Simulation summary

According to PBE, the BaCuCoAs<sub>2</sub> (100) surface in I-4m2 (8.3 Å film) has an electronic density of states near the Fermi level (within about 0.2 eV) of 0.689 states/eV per atom, a spin polarization ratio near the Fermi energy of -11.39 % and a max. atomic spin moment m<sub>s</sub> of 1.151 μ_B. At the LDA level, the (11-20) surface of Pb2STe in R-3m (4.4 Å film) shows an E<sub>vac</sub> − E<sub>CBM</sub> of 3.45 eV. According to PBEsol, Ga<sub>Si</sub> in ZnSiN<sub>2</sub> in R3m (1 in 7) has an a-axis lattice constant of 3.065 Å, a unit cell dimension c of 15.56 Å, a d<sub>avg</sub> (doped site to nearest atom) of 1.841 Å and a per-atom volume change ΔV/V<sub>0</sub> of 0.887 %. According to LDA, Zr<sub>Hf</sub> (site 1 of 3) in Hf<sub>3</sub>TaNb<sub>2</sub>N<sub>6</sub> in P3m1 (1 in 12) (remark: doubtful) has a ΔE<sub>sub</sub> of 0.02 eV. At the PBE level, MoP2 in Cmc21 (remark: doubtful: it includes the strain energy of another functional's geometry) shows a heat of formation of -0.56 eV/atom. At the r2SCAN level, a Na2ThF6(10-10) slab in P-62m (15.6 Å thick film) shows a mean distance to the closest neighbouring atom of 2.253 Å, a film thickness measured between the outermost atomic centers of 13.90 Å and a minimum nearest-neighbour distance of 2.185 Å. According to PBE, Si<sub>Ga</sub> (next to 1 As and 3 P) in InGa<sub>2</sub>PAs<sub>2</sub> in P3m1 (1 in 8) (remark: doubtful) has a ΔE<sub>sub</sub> of 1.18 eV. According to HSE06@PBE, the (11-20) surface of Ga3P2As in P3m1 (5.8 Å film) has a theoretical band gap of 0.94 eV.